- Mo4 Nb1 W1 in Cmmm: WC density of states within about 0.2 eV of the Fermi level 0.510 states/eV per atom
- Na2PtF6 in P-3m1: PBEsol formation energy -2.0 eV per atom
- Ir1 Mo1 in Pmma: vdW-DF3-opt2 computed band gap 0.0 eV
- Ag1 In4 Y5 in P4/mmm: PET-OMat-S (machine-learned potential) bulk modulus 58 GPa
- Co4 Ga2 Mg1 Nb1 in P4/mmm: PBEsol magnetic moment 0.1 μB per atom
- Cr3 S4 in R3̄, at 2 GPa: r2SCAN change in volume -2.314 %
- ordered Ba₀.₅Sr₀.₅AgAs₀.₅Sb₀.₅ in Imm2: r2SCAN lattice constant a 4.710 Å, lattice constant b 17.74 Å, lattice constant c 8.163 Å, density 6.208 g/cm³, mean distance to the nearest neighbour 2.952 Å
- Al1 La1 Ru1 in C2/m: AM05 density of states within about 0.2 eV of the Fermi level 0.625 states/eV per atom